DFT results

NaCdBO₃ (C2/c) / DFT (PBEsol) / hole conductivity effective mass (directional harmonic mean) 1.495 mₑ
CaPbSn₂O₆ (Amm2) / MACE-MPA-0 (machine-learned potential) (remark: without LO-TO splitting) / highest optical phonon frequency at Γ 665 cm⁻¹
Hf₂ZrCN₂ (Imm2) / DFT (PBEsol) (remark: doubtful: it includes the strain energy of another functional's geometry) / formation energy per atom -1.85 eV per atom
Li₂La₂GaSi₂ (Cmc2₁) / DFT (PBEsol) / volume 21.0 Å³ per atom
AlBN2 (P-6m2) / r²SCAN+rVV10 / crystallographic density D_x 2.423 g/cm^3 / mean nearest-neighbor separation 1.654 Å / lattice parameter a 2.864 Å / unit-cell parameter c 6.347 Å / average Al-site bond length (3 nearest neighbors) 1.654 Å
Bi2FeAlO6 (R3), +2.4% biaxial strain in the (11-20) plane, other dimensions held / revTPSS / highest spin magnetic moment among all atomic sites 3.985 μ_B
copper(I) sulfide (P4₃2₁2), uniaxial strain ε = -0.5% along [110] / PET-OMat-S (machine-learned potential) / lowest optical phonon frequency at Γ (imaginary shown as negative) 47.18 cm⁻¹
SiGeP₂O (P2₁) / HSE06@PBE / calculated band gap E_g 1.96 eV